Computed values

monocation [Pb(C6H4N3)(H2O)5]⁺ in water solution, roughly pentagonal pyramidal, singlet, ligand bound by 1 ring N; ligand, in any protonation state: benzotriazole; ωB97M-V/SMD//B3LYP-D4 with no outer waters; WBI(Pb–N_ring) 0.39; lowest Pb–H2O bond order (Wiberg) 0.13; greatest Pb–O_w Wiberg index among the water ligands 0.22